Calculated properties

compound; case; functional; remark; result
4H-SiC (P63mc) with O on 2.78% of the C sites (1.3×10²¹ cm⁻³); periodic array of neutral dopants, site beside 4 Si (quasi-cubic), at the undoped r2SCAN lattice, site symmetry m, no spin-orbit coupling; HSE06 on r²SCAN geometries; "not checked against measurements; another form is close in energy, and other methods may prefer it; other states lie between the host-like edges"; "calculated change in E_g with doping (host-like valence edge to host-like conduction edge) 0.071 eV; calculated energy gap between the highest occupied and lowest unoccupied bands of the doped cell on the k-point mesh 1.811 eV"
GaAlAs2 (P-4m2) with S on 3.12% of the As sites (6.8×10²⁰ cm⁻³); ordered alloy, periodic array of neutral dopants, at the undoped r2SCAN lattice, no spin-orbit coupling; DFT-r2SCAN; the same calculation in HSE06 missed its lab check; calculated change in E_g with doping (host-like valence edge to host-like conduction edge) -0.007 eV